We ran r2SCAN-D4//ωB97X-D3(BJ) on the pre-reaction complex of the gas-phase protolysis BBr3 + CH3C(O)OH → BBr2OC(CH3)(O) + HBr (singlet) (remark: not checked against measurements) and found that its ΔH(298 K) relative to separated reactants is -64.6 kJ/mol.
When the reactant complex of the gas-phase abstraction Al(CH3CH(CH3)O)(CH3)2 + Cl → Al(CH3CH(CH3)O)(CH2)(CH3) + HCl (doublet) is calculated with PBE0-D3(BJ)//ωB97X-D3(BJ) (remark: not checked against measurements), the ΔH(298 K) relative to separated reactants is -198.5 kJ/mol.
We ran PBE0-D3(BJ)//ωB97X-D3(BJ) on the prereaction complex for the ligand exchange ReCl5(g) + Zn(C2H5)2(g) → Re(C2H5)Cl4(g) + Zn(C2H5)Cl(g) (triplet) (remark: not checked against measurements; strong spin-orbit coupling is left out) and found that its ΔH(298 K) relative to separated reactants is -24.2 kJ/mol.
When the pre-reaction complex of the gas-phase protolysis Nb(CH3)3Cl2 + N2H4 → Nb(NH2NH)(CH3)3Cl + HCl (singlet) is calculated with r2SCAN-D4//ωB97X-D3(BJ) (remark: not checked against measurements), the ΔH(298 K) relative to separated reactants is -55.1 kJ/mol.
We ran r2SCAN-D4//ωB97X-D3(BJ) on an intermediate species in the vapor-phase ligand exchange of AlF3 with In(CH3)3 producing Al(CH3)F2 and In(CH3)2F (singlet, with both the old and the new bonds) (remark: not checked against measurements) and found that its ΔH(298 K) relative to separated reactants is -144.2 kJ/mol.
We ran PBE0-D3(BJ)//ωB97X-D3(BJ) on the encounter complex of the gas-phase protolysis ZnCl2 + (CH3)2NNH2 → Zn(CH3N(CH3)NH)Cl + HCl (singlet) (remark: not checked against measurements) and found that its ΔH(298 K) relative to separated reactants is -107.7 kJ/mol.
We ran r2SCAN-D4//ωB97X-D3(BJ) on the post-reaction complex of the ligand exchange TiHI3 + AlH3 → TiH2I2 + AlH2I in the gas phase (singlet) (remark: not checked against measurements) and found that its ΔH(298 K) relative to separated reactants is -123.0 kJ/mol.
When the reactant complex of the gas-phase oxidative addition Cu(hfac) + N2H4 → Cu(hfac)(NH2)2 (singlet; hfac: hexafluoroacetylacetonate) is calculated with PW6B95-D3(BJ)//ωB97X-D3(BJ) (remark: not checked against measurements), the ΔH(298 K) relative to separated reactants is -132.6 kJ/mol.